Relaxed structures from a DFT study of interstitial H in amorphous In-Si-Zn oxide (In:Si:Zn = 3:1:2)

They can include metastable forms and reference structures, such as a clean host or a free molecule. Learned potentials proposed many of the starting structures, and made any amorphous part.

A periodic cell (HIn30O85Si10Zn20, charge +1), relaxed in HSE06:
146
Lattice="12.3342 0 0 0 12.3342 0 0 0 12.3342" pbc="T T T"
O 5.203 4.83 0.536
In 7.095 4.156 0.567
O 8.528 5.603 0.672
O 2.294 8.496 0.726
Zn 1.739 6.649 0.808
Zn 0.317 11.229 1.083
O 6.046 11.23 1.127
O 11.186 0.163 1.199
In 11.198 2.35 1.244
Zn 5.777 9.347 1.248
O 2.721 2.622 1.419
Zn 8.139 7.388 1.426
In 3.939 11.731 1.382
O 11 4.543 1.458
O 10.27 7.596 1.497
O 7.132 1.324 1.735
In 3.626 4.427 1.79
O 12.33 9.333 2.027
O 1.927 11.73 2.014
O 1.889 5.476 2.339
O 6.989 8.577 2.499
O 4.131 9.602 2.547
Zn 1.751 1.457 2.607
O 7.689 3.709 2.578
Zn 9.277 4.956 2.644
Si 11.285 8.197 2.607
O 9.622 1.923 2.676
In 2.03 9.571 2.689
Si 7.992 2.138 2.813
O 8.57 11.21 2.782
Zn 10.168 12.135 2.802
O 0.05 2.558 2.907
In 12.304 4.865 3.131
In 6.631 12.019 3.088
O 4.591 0.056 3.264
O 8.358 6.513 3.4
O 12.091 7.031 3.41
O 4.264 4.867 3.73
In 8.412 9.454 3.746
O 10.445 8.933 3.848
H 1.27 7.545 3.961
O 2.226 7.813 4.084
In 5.231 8.941 4.148
O 7.545 1.401 4.171
O 10.416 4.345 4.208
Zn 2.649 5.773 4.348
O 2.056 1.185 4.456
O 10.897 0.047 4.575
In 10.864 2.251 4.564
O 6.658 10.444 4.576
O 1.588 10.615 4.592
Si 7.485 6.808 4.717
O 5.881 7.074 4.657
In 3.369 11.979 4.894
O 0.957 4.69 4.986
Zn 0.502 12.286 5.179
In 5.467 4.65 5.366
O 8.245 8.082 5.453
O 7.517 5.433 5.623
O 4.123 10.048 5.599
In 1.85 2.91 5.718
In 10.905 8.147 5.735
O 3.941 3.025 5.837
O 0.014 1.901 5.929
In 2.254 9.071 5.909
In 9.463 4.764 6.038
O 5.001 0.536 6.098
Zn 7.858 1.589 6.072
Zn 9.882 11.726 6.142
O 9.507 2.638 6.224
O 6.387 2.874 6.306
O 2.746 5.647 6.389
O 0.548 7.931 6.36
In 6.117 11.188 6.462
Si 4.995 2.083 6.623
Zn 0.652 5.901 6.63
O 10.755 6.293 6.685
O 8.02 12.089 6.745
O 10.013 9.736 6.774
O 2.143 12.275 6.865
O 5.256 5.655 7.259
O 11.328 12.114 7.433
O 3.527 7.747 7.542
O 6.184 9.492 7.54
Si 3.707 6.127 7.58
In 8.177 9.05 7.581
O 1.654 2.839 7.819
O 1.821 9.852 7.829
In 0.205 1.373 7.944
O 8.956 4.712 8.129
O 4.725 2.129 8.204
Zn 9.424 2.801 8.22
Si 2.33 11.348 8.163
Zn 0.845 8.223 8.39
In 7.039 5.739 8.525
O 8.389 7.273 8.516
O 0.354 6.295 8.673
Zn 3.167 3.237 8.797
In 4.429 9.082 8.791
In 10.799 10.694 8.784
O 3.829 11.148 8.767
In 10.336 6.295 8.905
O 11.226 2.614 9.03
O 3.258 5.395 8.99
O 8.165 1.722 9.133
O 11.775 9.029 9.348
O 8.782 10.279 9.284
O 1.382 12.081 9.312
Zn 7.896 12.013 9.52
In 6.126 2.367 9.752
O 6.293 4.427 9.865
O 6.125 0.255 10.132
O 5.686 6.994 10.07
O 5.779 9.613 10.297
O 11.36 12.097 10.344
Si 11.533 3.357 10.446
O 10.789 4.801 10.442
In 1.335 5.593 10.353
O 2.955 8.466 10.352
O 3.964 3.123 10.548
Zn 4.558 11.54 10.593
O 10.099 7.347 10.723
O 0.764 3.584 10.769
In 4.579 5.229 10.842
Si 0.588 11.961 10.772
Zn 8.961 1.909 10.941
Zn 8.903 8.933 10.894
Si 5.995 8.223 11.086
In 11.843 8.728 11.406
O 8.538 0.08 11.453
O 10.698 2.496 11.59
O 0.719 10.562 11.597
O 1.137 0.835 11.674
O 7.218 2.551 11.665
In 2.784 2.046 11.795
O 2.776 5.571 11.832
O 0.216 6.797 11.878
O 7.374 8.233 11.921
Si 3.294 8.923 11.854
O 10.225 9.804 11.999
O 3.594 10.506 11.969
Zn 10.168 11.669 12.012
O 4.38 0.708 12.135
In 6.623 0.497 12.234
In 10.518 5.975 12.268
O 4.8 8.196 12.261

A periodic cell (HIn30O85Si10Zn20, charge +1), relaxed in r2SCAN:
146
Lattice="12.3342 0 0 0 12.3342 0 0 0 12.3342" pbc="T T T"
In 7.081 4.117 0.497
O 8.551 5.553 0.538
O 5.213 4.89 0.558
Zn 1.751 6.628 0.839
O 2.32 8.461 0.765
O 6.005 11.188 1.058
Zn 0.463 11.476 1.065
O 11.123 0.075 1.224
Zn 8.091 7.321 1.203
O 10.295 7.746 1.21
In 11.171 2.308 1.273
Zn 5.681 9.309 1.283
In 3.91 11.72 1.349
O 2.707 2.674 1.434
O 10.986 4.509 1.474
O 7.127 1.28 1.69
In 3.61 4.487 1.826
O 0.019 9.162 1.871
O 1.957 11.717 2.137
O 7.033 8.475 2.267
O 1.843 5.561 2.419
O 7.698 3.672 2.511
Si 11.181 8.192 2.517
O 4.127 9.716 2.501
Zn 9.279 4.887 2.631
Zn 1.815 1.529 2.664
O 9.609 1.864 2.688
O 8.504 11.2 2.697
Si 7.97 2.094 2.785
In 2.021 9.471 2.751
O 0.048 2.525 2.924
Zn 10.132 12.051 2.884
In 6.567 11.987 3.043
O 4.557 0.145 3.225
In 12.28 4.861 3.188
O 8.383 6.471 3.265
O 11.706 6.969 3.451
O 10.367 9.089 3.627
In 8.285 9.402 3.622
O 4.184 4.906 3.771
O 7.504 1.382 4.153
O 10.393 4.294 4.213
O 2.837 7.98 4.232
In 4.902 8.812 4.236
Zn 2.62 5.994 4.365
O 6.51 10.309 4.445
O 2.061 1.218 4.504
O 10.894 0.015 4.618
In 10.829 2.212 4.592
Si 7.508 6.737 4.594
O 5.912 7.037 4.568
O 1.547 10.616 4.601
In 3.368 11.992 4.871
O 0.945 4.757 5.027
Zn 0.513 12.297 5.13
O 8.318 7.982 5.33
In 5.433 4.69 5.383
In 10.909 8.039 5.447
O 7.535 5.38 5.529
In 1.832 2.983 5.765
O 4.089 10.153 5.76
O 0.004 1.882 5.944
O 3.936 3.046 5.855
In 2.163 9.078 5.96
O 4.992 0.548 6.082
Zn 7.845 1.564 6.061
In 9.468 4.751 6.064
O 0.493 7.926 6.215
Zn 9.935 11.611 6.214
O 9.483 2.623 6.256
O 6.397 2.883 6.317
In 6.109 11.152 6.344
O 2.787 5.622 6.428
O 10.065 9.651 6.53
Si 5.001 2.091 6.617
Zn 0.71 6.016 6.652
O 10.782 6.278 6.675
O 7.999 12.05 6.695
O 2.017 12.281 6.936
O 5.294 5.712 7.303
O 6.262 9.369 7.337
In 8.283 9.003 7.365
Si 3.719 6.105 7.641
O 11.227 12.034 7.629
O 3.437 7.725 7.668
In 0.215 1.271 7.931
O 1.615 2.833 7.871
H 11.848 8.905 7.884
O 1.758 9.838 7.918
O 4.715 2.13 8.204
Zn 9.43 2.825 8.233
O 8.994 4.767 8.186
Si 2.326 11.327 8.197
In 7.087 5.801 8.608
In 4.6 9.12 8.575
O 0.523 6.384 8.718
O 8.445 7.392 8.652
O 3.867 11.128 8.693
Zn 3.155 3.195 8.817
In 10.509 6.391 8.84
O 11.682 8.858 8.845
O 11.227 2.54 9.03
O 3.276 5.339 9.036
Zn 1.353 8.213 8.993
O 8.142 1.725 9.082
O 8.664 10.28 9.074
In 10.714 10.721 9.147
Zn 7.821 12.011 9.346
O 1.505 12.059 9.448
In 6.112 2.388 9.748
O 5.598 7.047 9.949
O 6.361 4.47 9.973
O 6.099 0.245 10.072
O 5.732 9.659 10.222
Si 11.608 3.238 10.439
O 11.111 4.794 10.378
In 1.283 5.448 10.407
O 2.751 8.396 10.373
O 11.456 12.253 10.441
Zn 8.833 8.707 10.511
O 4.007 3.116 10.555
Zn 4.523 11.546 10.552
O 10.236 7.305 10.716
O 0.863 3.338 10.813
Zn 8.972 1.851 10.879
In 4.568 5.235 10.858
Si 0.651 11.922 10.851
Si 5.954 8.253 10.993
O 8.542 0.016 11.345
O 10.249 9.923 11.266
O 7.237 2.485 11.632
O 10.666 2.517 11.601
O 0.648 10.473 11.624
O 7.386 8.162 11.717
In 2.76 2.084 11.804
Si 3.215 8.921 11.83
O 1.218 0.673 11.907
O 2.742 5.465 11.896
In 11.731 8.666 11.898
O 3.486 10.51 11.881
O 0.234 6.735 11.95
Zn 10.136 11.668 12.048
O 4.353 0.701 12.091
In 6.628 0.434 12.175
In 10.544 5.834 12.199
O 4.756 8.219 12.162

A periodic cell (HIn30O85Si10Zn20, charge +1), relaxed in HSE06:
146
Lattice="12.3342 0 0 0 12.3342 0 0 0 12.3342" pbc="T T T"
In 7.109 4.103 0.432
O 8.508 5.605 0.432
O 5.242 4.851 0.582
Zn 1.738 6.595 0.834
O 2.317 8.432 0.877
O 5.986 11.156 1.013
Zn 7.887 7.259 1.094
O 10.5 7.812 1.16
Zn 5.626 9.271 1.195
Zn 0.377 11.261 1.23
O 11.132 0.06 1.281
In 11.197 2.289 1.284
In 3.89 11.678 1.343
O 2.783 2.647 1.477
O 10.963 4.525 1.499
O 7.239 1.209 1.635
In 3.639 4.473 1.854
O 0.094 9.325 2.083
O 1.96 11.749 2.133
O 7.006 8.473 2.188
O 7.76 3.639 2.412
O 1.868 5.532 2.425
Si 11.275 8.239 2.525
O 4.163 9.699 2.522
Zn 1.825 1.478 2.67
O 9.649 1.858 2.736
Si 8.009 2.072 2.741
Zn 9.297 4.885 2.663
O 8.549 11.161 2.705
In 2.095 9.441 2.811
O 0.077 2.543 2.915
In 6.608 11.947 2.945
Zn 10.155 12.044 2.951
O 4.606 0.081 3.215
In 12.31 4.869 3.194
O 8.351 6.471 3.206
O 11.795 6.996 3.436
In 8.295 9.329 3.535
O 10.354 9.03 3.628
O 4.222 4.912 3.788
O 7.462 1.397 4.091
O 10.433 4.323 4.23
O 2.886 7.978 4.271
In 4.928 8.817 4.262
Zn 2.647 5.98 4.386
O 6.529 10.29 4.357
O 2.121 1.208 4.536
O 10.992 0.029 4.64
In 10.882 2.238 4.591
Si 7.516 6.727 4.562
O 5.932 7.058 4.562
O 1.681 10.632 4.631
In 3.435 11.971 4.859
O 0.993 4.76 5.038
Zn 0.592 12.324 5.192
O 8.338 7.961 5.294
In 5.442 4.687 5.404
In 10.948 8.006 5.431
O 7.544 5.35 5.454
In 1.856 2.981 5.778
O 3.951 3.041 5.862
O 4.14 10.098 5.876
Zn 7.9 1.65 5.962
O 0.023 1.938 5.955
In 2.161 9.058 5.965
O 5.013 0.532 6.093
In 9.466 4.772 6.061
O 9.526 2.667 6.242
O 0.518 7.896 6.206
In 6.344 11.275 6.174
Zn 10.042 11.597 6.227
O 6.404 2.877 6.295
O 2.821 5.674 6.468
O 10.143 9.616 6.521
Si 5.017 2.087 6.613
O 8.147 12.148 6.555
Zn 0.755 6.004 6.7
O 10.74 6.298 6.696
O 1.845 12.299 6.989
O 6.439 9.544 7.224
O 5.323 5.706 7.313
In 8.382 8.965 7.353
Si 3.763 6.14 7.683
O 3.518 7.754 7.74
O 11.187 12.1 7.719
In 0.181 1.334 7.944
O 1.63 2.837 7.875
H 11.691 9.019 7.931
O 1.804 9.825 7.906
In 4.622 9.406 8.142
O 4.741 2.14 8.195
Zn 9.4 2.815 8.228
O 8.936 4.757 8.155
Si 2.218 11.354 8.233
O 8.414 7.373 8.65
In 7.062 5.777 8.662
O 0.463 6.375 8.738
O 3.778 11.268 8.674
Zn 3.17 3.197 8.82
In 10.447 6.324 8.859
O 11.685 8.996 8.901
Zn 1.27 8.247 8.974
O 8.675 10.29 9.043
O 8.148 1.69 9.101
O 11.194 2.571 9.057
O 3.293 5.34 9.052
In 10.684 10.82 9.249
Zn 7.815 11.981 9.411
O 1.393 11.987 9.508
In 6.131 2.34 9.735
O 6.365 4.399 9.99
O 5.6 6.903 9.982
O 5.506 9.565 10.01
O 6.073 0.197 10.074
O 10.868 4.784 10.394
In 1.352 5.522 10.408
Si 11.537 3.304 10.46
O 2.394 8.257 10.55
Zn 8.784 8.723 10.51
Zn 4.476 11.475 10.535
O 3.991 3.077 10.567
O 11.408 12.293 10.57
O 10.214 7.326 10.699
O 0.772 3.49 10.811
Zn 8.983 1.811 10.904
In 4.579 5.174 10.891
Si 5.813 8.236 10.865
Si 0.606 11.948 10.955
O 10.201 9.931 11.283
O 8.522 12.317 11.367
O 7.225 2.445 11.626
O 10.657 2.526 11.64
O 7.239 8.281 11.625
In 11.696 8.623 11.744
O 0.573 10.488 11.715
O 1.228 0.739 11.914
In 2.811 2.054 11.859
O 2.772 5.439 11.924
O 0.221 6.702 11.924
Si 3.086 8.877 11.851
O 3.407 10.461 11.871
O 4.355 0.642 12.1
O 4.657 8.207 12.073
Zn 10.099 11.646 12.143
In 6.597 0.414 12.152
In 10.541 5.858 12.224

A periodic cell (HIn30O85Si10Zn20, charge +1), relaxed in r2SCAN:
146
Lattice="12.3342 0 0 0 12.3342 0 0 0 12.3342" pbc="T T T"
In 7.076 4.162 0.545
O 5.204 4.897 0.556
O 8.58 5.576 0.685
Zn 1.734 6.692 0.805
O 2.341 8.507 0.76
Zn 8.263 7.506 1.012
Zn 0.327 11.191 1.148
O 6.029 11.224 1.144
O 11.162 0.091 1.194
In 11.275 2.274 1.219
O 2.644 2.688 1.418
O 11.067 4.501 1.432
Zn 5.815 9.326 1.389
In 3.902 11.72 1.375
O 10.272 7.512 1.539
O 7.027 1.386 1.744
In 3.571 4.498 1.788
O 0.032 9.248 2.04
O 1.903 11.72 2.074
O 7.227 8.44 2.317
O 1.842 5.614 2.387
Zn 9.334 4.792 2.525
O 4.17 9.714 2.518
Zn 1.783 1.448 2.615
O 9.588 1.937 2.613
O 7.662 3.742 2.588
Si 11.254 8.203 2.64
Si 7.957 2.155 2.803
In 2.058 9.488 2.781
O 8.471 11.328 2.819
Zn 10.119 12.145 2.782
O 0.056 2.535 2.922
In 6.514 12.079 3.124
In 12.293 4.903 3.163
H 9.071 7.084 3.219
O 4.499 0.176 3.255
O 8.504 6.387 3.579
O 11.884 7.047 3.609
O 4.17 4.915 3.748
In 8.29 9.541 3.713
O 10.335 9.012 3.773
O 7.523 1.442 4.179
O 10.388 4.321 4.176
O 2.85 7.997 4.249
Zn 2.613 6.017 4.343
In 4.892 8.857 4.279
O 10.889 0.048 4.539
O 2.034 1.223 4.48
In 10.851 2.239 4.543
O 6.476 10.348 4.487
O 5.896 7.071 4.573
O 1.551 10.633 4.637
Si 7.46 6.839 4.825
In 3.35 12.043 4.937
O 0.95 4.76 4.99
Zn 0.477 12.31 5.167
In 5.397 4.668 5.371
O 8.236 8.129 5.438
In 10.989 8.106 5.614
In 1.867 2.998 5.697
O 7.493 5.463 5.698
O 3.97 3.022 5.833
O 4.098 10.202 5.774
O 0.016 1.964 5.915
In 9.465 4.742 6.037
In 2.233 9.101 5.972
O 5.048 0.56 6.095
Zn 7.852 1.555 6.085
Zn 9.891 11.688 6.088
O 9.498 2.614 6.226
O 6.423 2.904 6.348
O 2.764 5.608 6.408
O 0.578 7.91 6.391
In 6.067 11.126 6.436
Si 5.032 2.098 6.64
Zn 0.666 5.893 6.638
O 8.015 12.009 6.648
O 10.758 6.285 6.66
O 10.095 9.712 6.719
O 2.107 0.021 6.949
O 5.252 5.695 7.278
O 11.369 12.126 7.356
In 8.23 9.077 7.525
O 6.202 9.406 7.51
Si 3.691 6.141 7.602
O 3.474 7.762 7.555
O 1.664 2.932 7.813
In 0.286 1.373 7.898
O 1.745 9.901 7.887
O 8.979 4.699 8.148
O 4.729 2.141 8.22
Zn 9.455 2.778 8.219
Si 2.319 11.378 8.217
Zn 0.856 8.212 8.419
In 7.059 5.77 8.519
O 8.43 7.309 8.522
O 0.374 6.285 8.668
In 10.872 10.694 8.706
Zn 3.173 3.233 8.819
In 4.441 9.081 8.785
O 3.834 11.155 8.768
In 10.38 6.295 8.876
O 11.265 2.563 9.014
O 3.256 5.423 9.029
O 8.186 1.696 9.122
O 8.826 10.311 9.228
O 11.729 8.978 9.349
O 1.41 12.116 9.4
Zn 7.891 11.999 9.536
In 6.142 2.396 9.762
O 6.335 4.478 9.916
O 5.631 7.074 10.007
O 6.128 0.271 10.131
O 5.78 9.699 10.28
Si 11.593 3.299 10.427
O 10.908 4.774 10.409
In 1.356 5.563 10.352
O 2.964 8.44 10.379
O 11.339 12.053 10.352
O 3.987 3.15 10.56
Zn 4.549 11.573 10.591
O 10.109 7.294 10.734
Zn 8.966 8.923 10.706
O 0.838 3.505 10.768
Si 0.561 11.964 10.828
Zn 8.992 1.875 10.934
In 4.584 5.274 10.855
Si 5.997 8.29 11.037
In 11.841 8.724 11.423
O 8.536 0.058 11.468
O 10.726 2.47 11.574
O 0.695 10.549 11.64
O 7.259 2.545 11.656
O 7.446 8.221 11.721
O 1.066 0.839 11.769
In 2.732 2.088 11.789
O 2.768 5.535 11.894
O 0.241 6.793 11.869
Si 3.317 8.944 11.868
O 3.551 10.539 11.933
O 10.162 9.721 12.038
Zn 10.142 11.59 12.011
O 4.344 0.735 12.131
In 6.608 0.491 12.247
In 10.586 5.9 12.234
O 4.86 8.263 12.267

A periodic cell (HIn30O85Si10Zn20, charge +1), relaxed in HSE06:
146
Lattice="12.3342 0 0 0 12.3342 0 0 0 12.3342" pbc="T T T"
In 7.083 4.188 0.529
O 5.191 4.86 0.555
O 8.588 5.585 0.667
Zn 1.753 6.666 0.778
O 2.342 8.496 0.765
Zn 8.29 7.51 1.04
Zn 0.34 11.202 1.146
O 11.172 0.112 1.199
In 11.252 2.297 1.224
O 6.053 11.229 1.164
O 2.684 2.673 1.433
O 11.072 4.513 1.424
Zn 5.822 9.328 1.379
In 3.924 11.703 1.403
O 10.327 7.527 1.467
O 7.07 1.368 1.738
In 3.611 4.462 1.833
O 0.028 9.28 2.095
O 1.921 11.731 2.068
O 7.239 8.46 2.309
O 1.885 5.577 2.366
O 7.685 3.747 2.548
Zn 9.347 4.825 2.52
O 4.165 9.707 2.515
Zn 1.781 1.445 2.621
O 9.6 1.945 2.632
Si 11.281 8.165 2.616
Si 7.97 2.167 2.792
In 2.062 9.482 2.779
Zn 10.139 12.165 2.794
O 0.055 2.543 2.907
O 8.503 11.331 2.908
In 12.322 4.885 3.146
In 6.542 12.085 3.126
O 4.526 0.153 3.271
H 9.188 7.121 3.424
O 11.939 6.999 3.53
O 8.527 6.435 3.577
In 8.279 9.524 3.721
O 4.204 4.895 3.773
O 10.297 8.868 3.773
O 7.502 1.478 4.163
O 10.398 4.329 4.176
O 2.852 8.003 4.245
Zn 2.637 6.013 4.332
In 4.888 8.87 4.271
O 2.045 1.224 4.487
O 5.889 7.092 4.531
O 6.47 10.349 4.474
O 10.911 0.065 4.551
In 10.863 2.256 4.552
O 1.576 10.629 4.623
Si 7.438 6.843 4.806
In 3.356 12.037 4.932
O 0.968 4.739 4.982
Zn 0.497 12.313 5.171
In 5.403 4.634 5.394
O 8.196 8.125 5.45
O 7.469 5.445 5.636
In 10.967 8.119 5.648
In 1.86 2.98 5.713
O 4.102 10.199 5.761
O 0.014 1.962 5.921
O 3.955 3.017 5.869
In 9.439 4.753 6.015
In 2.238 9.101 5.955
O 5.028 0.551 6.115
Zn 7.849 1.569 6.06
Zn 9.889 11.697 6.091
O 9.491 2.636 6.213
O 6.403 2.889 6.35
O 2.767 5.638 6.4
O 0.566 7.918 6.357
In 6.078 11.132 6.406
Zn 0.68 5.899 6.618
O 8.005 12.026 6.611
Si 5.018 2.084 6.657
O 10.718 6.298 6.652
O 10.065 9.71 6.72
O 2.085 12.325 6.931
O 5.261 5.692 7.272
O 11.331 12.139 7.39
In 8.212 9.074 7.539
O 6.205 9.462 7.534
Si 3.703 6.145 7.596
O 3.509 7.762 7.563
O 1.66 2.889 7.817
In 0.25 1.378 7.906
O 1.77 9.875 7.865
O 8.939 4.713 8.117
O 4.738 2.133 8.237
Zn 9.428 2.793 8.21
Si 2.301 11.363 8.204
Zn 0.808 8.219 8.382
O 8.398 7.304 8.518
In 7.033 5.774 8.553
O 0.347 6.287 8.651
In 10.842 10.722 8.738
Zn 3.171 3.225 8.817
In 4.425 9.102 8.789
O 3.803 11.159 8.788
In 10.339 6.277 8.863
O 11.235 2.571 9.015
O 3.259 5.404 9.004
O 8.174 1.706 9.135
O 8.815 10.315 9.226
O 11.747 9.036 9.349
O 1.367 12.088 9.368
Zn 7.883 12.003 9.563
In 6.145 2.385 9.772
O 6.311 4.458 9.914
O 5.638 7.033 10.04
O 6.122 0.271 10.16
In 1.349 5.577 10.321
O 5.768 9.664 10.282
Si 11.554 3.321 10.422
O 10.813 4.767 10.398
O 2.986 8.458 10.389
O 11.338 12.073 10.368
O 3.967 3.13 10.568
Zn 4.544 11.56 10.605
O 0.783 3.564 10.747
O 10.124 7.302 10.699
Zn 8.956 8.918 10.716
Si 0.563 11.966 10.82
Zn 8.977 1.884 10.949
In 4.569 5.247 10.855
Si 5.991 8.264 11.047
In 11.835 8.726 11.401
O 8.531 0.065 11.482
O 10.719 2.481 11.582
O 0.687 10.56 11.641
O 1.108 0.845 11.725
O 7.244 2.557 11.668
O 7.439 8.213 11.731
In 2.779 2.056 11.822
O 2.762 5.556 11.832
O 0.241 6.802 11.843
Si 3.327 8.939 11.883
O 10.173 9.735 12.006
O 3.571 10.529 11.966
Zn 10.151 11.605 12.016
O 4.365 0.714 12.166
In 10.593 5.912 12.215
In 6.609 0.493 12.258
O 4.862 8.25 12.281

A periodic cell (HIn30O85Si10Zn20, charge -1), relaxed in r2SCAN:
146
Lattice="12.3342 0 0 0 12.3342 0 0 0 12.3342" pbc="T T T"
In 7.152 4.208 0.304
O 5.257 4.901 0.531
O 8.556 5.675 0.532
O 2.291 8.45 0.764
Zn 1.649 6.606 0.872
O 6.104 11.12 1.033
In 11.244 2.324 1.177
O 11.187 0.131 1.274
O 10.296 7.812 1.255
Zn 5.85 9.255 1.334
Zn 0.4 11.279 1.328
In 3.989 11.662 1.335
O 11.005 4.517 1.352
Zn 8.226 7.452 1.411
O 2.898 2.587 1.5
O 7.381 1.072 1.619
In 3.732 4.435 1.83
O 12.327 9.434 2.099
O 2.038 11.811 2.146
O 7.731 3.593 2.312
O 1.98 5.423 2.337
Zn 9.287 4.845 2.504
Si 11.319 8.171 2.487
O 4.166 9.705 2.505
Zn 1.819 1.48 2.645
O 7.116 8.572 2.551
O 9.695 1.883 2.679
Si 8.047 2.052 2.692
O 0.112 2.543 2.847
In 2.063 9.348 2.776
O 8.671 11.081 2.822
O 12.271 6.941 2.866
Zn 10.199 12.103 2.919
In 0.008 4.83 3.04
In 6.717 11.877 3.019
O 4.718 0.146 3.15
O 8.347 6.382 3.219
O 4.209 4.829 3.788
O 10.463 8.598 3.822
In 8.474 9.433 4.019
O 7.533 1.401 4.083
O 10.426 4.309 4.088
O 2.902 7.905 4.204
In 5.051 8.811 4.194
Zn 2.628 5.928 4.307
O 2.059 1.177 4.532
In 10.887 2.246 4.536
Si 7.463 6.624 4.545
O 5.879 6.969 4.565
O 6.582 10.364 4.583
O 1.603 10.577 4.594
In 3.403 11.937 4.641
O 10.943 0.048 4.672
O 0.949 4.722 4.917
Zn 0.559 12.268 5.224
O 7.467 5.171 5.333
In 5.418 4.575 5.383
O 8.278 7.711 5.472
O 4.117 10.161 5.626
In 1.807 2.98 5.772
O 3.881 3.021 5.887
In 9.431 4.733 5.91
In 10.777 8.158 5.859
In 2.302 9.017 5.921
Zn 7.785 1.592 6
O 12.312 1.948 5.967
O 9.416 9.923 5.975
O 4.827 0.511 6.101
O 9.456 2.61 6.16
O 6.312 2.798 6.348
O 0.517 7.955 6.28
Zn 9.796 11.795 6.257
O 2.701 5.553 6.416
In 5.954 11.135 6.469
Zn 0.6 5.911 6.55
O 10.856 6.093 6.559
Si 4.903 2.035 6.661
O 7.795 12.189 6.909
O 1.718 12.26 7.063
O 5.245 5.576 7.297
In 8.136 8.989 7.431
O 3.558 7.685 7.476
O 6.106 9.376 7.486
Si 3.682 6.071 7.575
H 10.416 8.319 7.719
O 11.01 12.132 7.712
O 1.585 2.823 7.886
O 1.96 9.764 7.883
In 0.123 1.305 7.961
O 8.844 4.802 8.005
Zn 9.375 2.896 8.137
O 4.642 2.114 8.25
Zn 0.642 8.303 8.293
Si 2.263 11.316 8.261
In 6.976 5.771 8.606
O 0.318 6.377 8.633
O 8.261 7.359 8.689
O 3.854 11.207 8.663
In 10.305 6.366 8.757
In 4.336 9.071 8.761
Zn 3.075 3.205 8.878
O 11.153 2.667 8.964
O 3.237 5.388 9.016
O 8.111 1.84 9.053
O 8.655 10.286 9.055
Zn 7.797 12.109 9.054
In 10.652 10.855 9.317
O 12.073 9.403 9.472
O 1.542 11.979 9.585
In 6.086 2.383 9.763
O 6.138 0.232 10.006
O 6.357 4.469 10.06
O 5.606 7.036 10.053
O 10.651 4.841 10.33
In 1.331 5.685 10.312
O 5.696 9.652 10.273
Si 11.456 3.426 10.376
O 2.941 8.391 10.388
O 11.491 0.04 10.528
Zn 4.565 11.517 10.522
O 3.989 3.156 10.574
O 10.208 7.435 10.603
Zn 8.804 8.828 10.62
O 0.675 3.687 10.719
Zn 8.978 1.871 10.819
In 4.532 5.293 10.879
Si 0.673 12.02 10.98
Si 5.961 8.269 11.066
O 8.62 0.027 11.235
In 11.848 8.779 11.436
O 10.171 10.003 11.437
O 10.645 2.557 11.544
O 7.222 2.446 11.63
O 2.728 5.582 11.849
O 7.376 8.254 11.838
O 0.658 10.634 11.838
O 1.226 0.899 11.898
In 2.925 2.025 11.878
O 0.213 6.823 11.867
Si 3.276 8.901 11.878
O 3.516 10.501 11.912
In 6.73 0.342 12.103
O 4.481 0.642 12.069
In 10.53 6.007 12.164
Zn 10.147 11.749 12.15
O 4.807 8.217 12.285
